PBEsol run on Ba2MnFeO6 (P4/mmm), +1% biaxial strain in the (001) plane finished: lattice parameter along the a axis = 3.926 Å, lattice constant c = 7.713 Å, density ρ = 6.726 g/cm^3, average nearest-neighbour interatomic distance = 2.103 Å, shortest Ba–X distance (X in the first shell) = 2.751 Å, longest Ba bond length in the first coordination shell = 2.776 Å
LDA run on Al6Se5S, ultrathin sheet finished: electron affinity (EA) = 3.98 eV
SCAN run on hcp Zn (P63/mmc) finished: mean density of states in a window of roughly ±0.2 eV centred on E_F = 0.173 states/eV per atom, Fermi-surface average of v_F = 15.39 10⁵ m/s
SevenNet-l3i5 (machine-learned potential) run on CsCl-type PdMn, +1.5% biaxial strain in the (001) plane finished: strain energy per atom = 0.281 meV per atom, mean in-plane normal stress in the tension-positive convention = 0.318 GPa
PBE run on beryllium mercury zinc oxide BeHg2Zn2O5 (C2/m, No. 12) finished: density ρ = 7.923 g/cm^3, average nearest-neighbour interatomic distance = 1.926 Å, lattice parameter along the a axis = 10.84 Å, length of lattice vector b = 4.057 Å, lattice constant c = 7.214 Å, angle between the a and c axes of the conventional cell = 124.8 degrees
PBE run on barium calcium titanium oxide Ba2CaTi3O9 (Amm2, No. 38), -0.75% biaxial strain in the (001) plane finished: CBM effective mass = 0.80 m_0
PBE+D3(BJ) run on AlB5N5P (Cm) finished: ΔE_f = -0.91 eV per atom
PBEsol run on HgBe3S3Se (P3m1) (remark: doubtful: the gap is so narrow that the bands may be crossed or inverted) finished: calculated direct band gap = 0.134 eV
B3LYP run on Sc2GeHfO7 (Cm, No. 8) finished: calculated direct band gap = 6.699 eV
LDA run on tin disulfide (I-42d, No. 122), -1.5% biaxial strain in the (100) plane finished: mean atomic volume = 24.6 Å³ per atom
LDA run on AgGaOSe (Pmm2), at 2 GPa finished: mean density of states in a window of roughly ±0.2 eV centred on E_F = 0.359 states/eV per atom
r2SCAN+D3(BJ) run on Al2SeS, ultrathin sheet (remark: doubtful) finished: directionally averaged hole effective mass (harmonic mean) = 2.861 m_0